Computed values

formula & case & method & remark & result \\
\hline
interfacial Si dangling bond with two Si and one O neighbours at SiO$_2$ on Si$_{0.75}$Ge$_{0.25}$(001) coherently strained to Si & 0.7 Å into the Si0.75Ge0.25 from interface 2, total charge +1, reaction: Si-H → H in one of that atom's back bonds & HISS & one path at one site in one model; the same calculation in HSE06 missed its lab check & saddle-point energy vs. neutral passivated site plus a hole at E$_V$ of Si$_{0.75}$Ge$_{0.25}$ 1.94 eV \\
Si dangling-bond defect backed by Ge, O and Si, one each, near the interface of HfO$_2$/SiO$_2$ on Si$_{0.75}$Ge$_{0.25}$(001) strained to Si & 0.6 Å into the Si0.75Ge0.25 from interface 1, the upper (001) face of Si0.75Ge0.25 against SiO2, total charge +1, reaction: Si-H → bare Si + H on a nearby anion & HSE06 & one path at one site in one model; this method missed its lab check & saddle-point energy vs. neutral passivated site plus a hole at E$_V$ of Si$_{0.75}$Ge$_{0.25}$ 2.28 eV; energy of the final state relative to the neutral passivated site alone and a hole at the valence-band edge of Si$_{0.75}$Ge$_{0.25}$ 2.23 eV \\